* interstitial H near the interface of SiO2 on Si0.75Ge0.25(110) strained to Si, 0.6 Å into the Si0.75Ge0.25 from interface 2, bonded to 1 O at charge +1, bonded to 1 Si at charge -1: HISS (remark: one site in one model; a metastable level in HSE06; its depth differs with its charge; the same calculation in HSE06 missed its lab check) transition level above valence band of Si0.75Ge0.25 (+1/0) 1.10 eV